DFT results

[LDA] Sn2NCl [R-3m]: bulk modulus = 67 GPa
[HSE06@PBE] trigonal CaZrMoO6 [P312, no. 149]: computed smallest direct gap = 4.710 eV
[PBE] orthorhombic Zr2TiN3 [Immm, no. 71]: density of states within about 0.2 eV of the Fermi level = 0.411 states/eV per atom, Drude plasma energy (mean over directions) = 7.474 eV, resistivity times mean free path, ρλ (mean over directions) = 6.923 10⁻¹⁶ Ω m²
[LAK] tetragonal Sr2RuTiO6 [P4/mmm, no. 123], under 8 GPa: net moment = 0.20 μB per atom
[PBE] trigonal ordered AlP0.5Sb0.5 [P3m1, no. 156]: lattice constant a = 4.131 Å, lattice constant c = 6.831 Å, density = 3.400 g/cm³, mean distance to the nearest neighbour = 2.471 Å
[PET-OMat-S (machine-learned potential)] hexagonal NiSb [P63/mmc, no. 194], from an initial WZ structure: energy relative to the P63/mmc structure = 290.0 meV/atom
[LDA] cassiterite (SnO2), (001) plane strained biaxially by +0.5%: lowest optical phonon at the zone centre (negative if imaginary) = 63.59 cm⁻¹
[r2SCAN+rVV10] orthorhombic VTa2NbC4 [Pmm2, no. 25], [100] axis strained uniaxially by -2.25% (remark: doubtful: the average over energy may be far from the value at the Fermi level itself, and can even change the other way): density of states within about 0.2 eV of the Fermi level = 0.387 states/eV per atom